According to HSE06 on r2SCAN geometries, an O atom (bonded to 1 In, 1 Ga and 2 Zn; 2.72 Å from the defect) at an O vacancy (charge 0; the missing O was bonded to 1 In and 3 Zn; nearest metals In at 1.6 Å, Zn at 1.8 Å, Zn at 2.2 Å, Zn at 2.6 Å and In at 3.2 Å) in InGaZnO4 in the amorphous phase (remark: such values missed their lab check; a learned potential made the glass) has a ¹⁷O C_Q of 1.95 MHz.